r²SCAN run on CuAu8In2 [C2/m, No. 12] finished: interband ε2 (3 eV) = 8.0, interband ε2 (5 eV) = 4.6